Crystal; Space group; Method; Calculated band gap [eV]
orthorhombic K2Na2TiTe4; C222, #21; HISS; 2.4